{"formula": "(11-20) corundum-type In₂O₃ surface", "case": "5.5 Å slab", "xc": "HSE06", "calculated VBM–CBM gap [eV]": 2.24, "lab value": "bulk In2O3 (corundum (α), R-3c): optical gap = 3.7 eV"}
{"formula": "hexagonal AgAs₂CuSr₂", "sg": "P-6m2", "xc": "r²SCAN", "length of lattice vector a [Å]": 4.407, "c-axis lattice parameter [Å]": 8.459}
{"formula": "hexagonal CrMo₂N₄W", "sg": "P-6m2", "xc": "PBEsol+DMFT", "maximum long-time d-shell magnetic moment in the paramagnetic phase [μ_B]": 0.587, "highest instantaneous on-site magnetic moment of the d electrons [μ_B]": 1.987}
{"formula": "triclinic Bi₄In₃O₁₂Y", "sg": "P1", "xc": "MACE-MPA-0 (machine-learned potential)", "V/N [Å³ per atom]": 14.9}